Computed values

crystal	symmetry	theory	result
RaCdOSe	P63mc	r2SCAN+rVV10	hole effective mass in the ab plane 2.4 m_0; hole effective mass along c 4.8 m_0
Hf3TaRu2	P4/mmm	r2SCAN meta-GGA	volume-normalised absorption cross-section of a small spherical particle in water over 400–700 nm 14 μm²/μm³; volume-normalised absorption cross-section of a small spherical particle in water over 700–1350 nm 4.2 μm²/μm³
Np(IO3)4	P4_2/n	r2SCAN+rVV10	energy above hull (E_hull) 6 meV per atom; cohesive energy (E_coh) 3.57 eV per atom; D_calc 6.15 g cm⁻³; formation energy per atom including spin-orbit coupling -0.918 eV per atom
BaCaAu2	P4/mmm	r2SCAN meta-GGA	total DOS at the Fermi energy calculated with SOC 0.64 per eV per atom
Mg2Ag5Al	Pbam	r2SCAN meta-GGA	distance between the nearest silver and aluminum atoms 2.72 angstrom; distance between the nearest magnesium and silver atoms 2.83 angstrom
Sr3MnTiO7	I4mm	r2SCAN+U	Mn-site Vzz -5.65 ×10²¹ V/m²; asymmetry parameter of the electric field gradient at Mn 0.00; unsigned quadrupole coupling constant (QCC) of Mn 45.1 MHz; highest NQR transition frequency for Mn 13.5 MHz; Ti-site Vzz 2.51 ×10²¹ V/m²; asymmetry parameter of the electric field gradient at Ti 0.00
YFe2O4	P-1	HSE06 hybrid DFT	theoretical minimum vertical gap between the valence and conduction bands 1.85 eV
BiTiSbO6	P-31c	r2SCAN meta-GGA	Bi 6s electron count per atom (filled states) 1.8; mean energy of the filled bismuth 6s states measured from the valence band edge -8.47 eV; Bi 6p electron count per atom (filled states) 1.2; mean energy of the filled bismuth 6p states measured from the valence band edge -4.37 eV; Ti 3d electron count per atom (filled states) 1.9; mean energy of the filled titanium 3d states measured from the valence band edge -3.81 eV
CsPaCl6	F-43m	r2SCAN+rVV10	energy above hull (E_hull) 36 meV per atom; cohesive energy (E_coh) 4.22 eV per atom; D_calc 3.39 g cm⁻³; formation energy per atom including spin-orbit coupling -2.295 eV per atom
AgCuZrS3	Pnma	r2SCAN meta-GGA	Zr-site Vzz 2.21 ×10²¹ V/m²; asymmetry parameter of the electric field gradient at Zr 0.80; unsigned quadrupole coupling constant (QCC) of Zr 9.41 MHz; highest NQR transition frequency for Zr 2.57 MHz
Ac2AgIrO8	P-1	r2SCAN meta-GGA	Ir 5d electron count per atom (filled states) 5.9; normalized first moment of the occupied Ir 5d projected density of states about EF -5.67 eV; O 2p electron count per atom (filled states) 4.7; normalized first moment of the occupied O 2p projected density of states about EF -2.81 eV
Ti3TcRh2	P4/mmm	r2SCAN meta-GGA	Ti 3d electron count per atom (filled states) 2.8; normalized first moment of the occupied Ti 3d projected density of states about EF -2.69 eV; Tc 4d electron count per atom (filled states) 6.3; normalized first moment of the occupied Tc 4d projected density of states about EF -2.54 eV; Rh 4d electron count per atom (filled states) 8.3; normalized first moment of the occupied Rh 4d projected density of states about EF -3.59 eV